With GGA-PBEsol, we obtain for a slab cut parallel to the (11-20) plane of CsBiF6 (thickness ~8 Å, Cl replacing the outermost F atoms) an average nearest-neighbor distance of 2.198 Å, a thickness between the outermost atoms of 8.634 Å and a nearest-neighbor distance between a substituted site and the rest of the film of 2.408 Å. With GGA-PBEsol, we obtain for the Cd5STe4 (11-20) surface (R3m) (4.5-Å-thick slab) an average nearest-neighbor distance of 2.660 Å, a slab thickness between the outermost nuclei of 2.945 Å and a shortest interatomic distance of 2.453 Å. Calculations on the RhSn (001) surface (P2_13) (7.7-Å-thick slab) with r²SCAN yield an average nearest-neighbor distance of 2.648 Å, a slab thickness between the outermost nuclei of 6.102 Å and a shortest interatomic distance of 2.622 Å. Calculations on the Tl3Cl2I (11-20) surface (P-6m2) (6.9-Å-thick slab) with GGA-PBE yield an average nearest-neighbor distance of 3.061 Å, a slab thickness between the outermost nuclei of 4.816 Å and a shortest interatomic distance of 2.849 Å. Calculations on the CdHgS2 (11-20) surface (R3m) (6.2-Å-thick slab) with GGA-PBEsol yield an average nearest-neighbor distance of 2.476 Å, a slab thickness between the outermost nuclei of 4.481 Å and a shortest interatomic distance of 2.446 Å. With GGA-PBEsol, we obtain for a slab cut parallel to the (0001) plane of TaGe2 (thickness ~9 Å, Nb replacing the outermost Ta atoms) an average nearest-neighbor distance of 2.630 Å, a thickness between the outermost atoms of 6.988 Å and a nearest-neighbor distance between a substituted site and the rest of the film of 2.563 Å. With GGA-PBEsol, we obtain for the LaYO3 (010) surface (C2/m) (7.6-Å-thick slab) an average nearest-neighbor distance of 2.218 Å, a slab thickness between the outermost nuclei of 5.939 Å and a shortest interatomic distance of 2.099 Å. With GGA-PBEsol, we obtain for the CaNi2Si (10-10) surface (P6_3/mmc) (3.4-Å-thick slab) an average nearest-neighbor distance of 2.398 Å, a slab thickness between the outermost nuclei of 2.137 Å and a shortest interatomic distance of 2.285 Å. Calculations on the In3P2Sb (100) surface (I-4m2) (6.6-Å-thick slab) with GGA-PBE yield an average nearest-neighbor distance of 2.627 Å, a slab thickness between the outermost nuclei of 5.245 Å and a shortest interatomic distance of 2.573 Å. Calculations on the (001) surface of Mg2ZnO3 (Immm) (13.6 Å film) with GGA-PBE yield an average nearest-neighbor distance of 2.077 Å, a slab thickness between the outermost nuclei of 12.09 Å and a shortest interatomic distance of 2.011 Å. Calculations on a sheet of Sn2SeSO8 with GGA-PBEsol yield an average nearest-neighbor distance of 1.674 Å, a thickness between the outermost atoms of 5.103 Å, a unit cell dimension a of 5.527 Å, a b of 7.751 Å, an avg. distance from S to its 4 NNs of 1.495 Å and an avg. distance from Se to its 4 NNs of 1.673 Å. With GGA-PBEsol, we obtain for the Ba3GaN3 (0001) surface (P6_3/m) (5.7-Å-thick slab) an average nearest-neighbor distance of 2.216 Å, a slab thickness between the outermost nuclei of 2.861 Å and a shortest interatomic distance of 1.917 Å.